First-principles data

the reaction CH2C* → CHC* + H* on Rh(100)
functional: optB88-vdW//rev-vdW-DF2
remark: not checked against measurements
reaction energy (each species adsorbed separately): -0.10 eV